Calculated properties

When SrAs2O6 (C2/m) (on the lattice of SrV2O6) is calculated with r2SCAN+D3(BJ)-ATM (remark: without LO-TO splitting), the highest-frequency Γ mode without LO–TO splitting is 807 cm⁻¹.
We ran DFT (r2SCAN) on Cl<sub>6</sub>KNa<sub>2</sub>Y (R3) and found that its lowest optical phonon frequency at Γ (imaginary shown as negative) is 65.53 cm⁻¹, its ⟨ε<sub>∞</sub>⟩ is 2.477, its mean long-wavelength refractive index is 1.574 and its birefringence Δn (n<sub>e</sub> − n<sub>o</sub>) is -0.002.
We ran TM on Au<sub>5</sub>Mn (P-62m) and found that its density of states N(E) averaged over approximately E<sub>F</sub> ± 0.2 eV is 0.411 states/eV per atom, its spin polarization around the Fermi energy is -28.73 % and its maximum spin magnetic moment on a single atom is 4.044 μB.
When Zn5Se2Te3 (I-4m2) is calculated with TM, the hole effective mass m<sub>h</sub>* harmonically averaged over directions is 0.245 mₑ.
We ran DFT (PBEsol) on TiCuAl6 (Cmmm) (remark: without LO-TO splitting) and found that its highest-frequency Γ mode without LO–TO splitting is 344 cm⁻¹.
We ran DFT (PBEsol) on K2PdSe2 (Cmc21) (remark: without LO-TO splitting) and found that its highest-frequency Γ mode without LO–TO splitting is 238 cm⁻¹.
When Bi<sub>2</sub>FO<sub>4</sub>Tl (C2/m) (at the lattice parameters of Bi<sub>2</sub>InO<sub>4</sub>F) is calculated with DFT (LDA), the calculated minimum direct band gap is 1.763 eV.
When AgInPbS<sub>3</sub> (Cm) is calculated with hybrid DFT (HSE06), the calculated band gap is 2.41 eV.